| Formula | Symmetry | Method | ⟨ε2^inter⟩ (800–2500 nm) |
|---|---|---|---|
| AgPd₄La₂P₃ | No. 115 | r2SCAN | 22 |
| Sc₄SbTe₃ | No. 139 | r2SCAN+rVV10 | 5.7 |
| Zr₂Sb | No. 12 | r2SCAN | 29 |
| Ni₂Hf₄AsP | No. 6 | r2SCAN | 34 |
| ScGeTe₃ | No. 11 | r2SCAN+rVV10 | 13 |
| Pb₃NiHo₅ | No. 193 | r2SCAN | 29 |
| In₃ZnPt₁₂ | No. 123 | r2SCAN | 28 |
| Co₄LaCaB₄ | No. 123 | r2SCAN | 21 |
| Au₁₀Pd₂Ca | No. 69 | r2SCAN | 34 |
| Hf₁₀Ge₇ | No. 162 | r2SCAN | 31 |
| Ru₂Ti₃Hf | No. 123 | r2SCAN | 37 |
| Nb₄Ta₂Si₅ | No. 72 | r2SCAN | 42 |
| Zn₂Au₃Mg | No. 123 | r2SCAN | 30 |
| La₃Si₅ | No. 190 | r2SCAN | 27 |
| LaCu2InSi | P4/nmm | r2SCAN | 22 |
| Al₂AuSc | No. 63 | r2SCAN | 28 |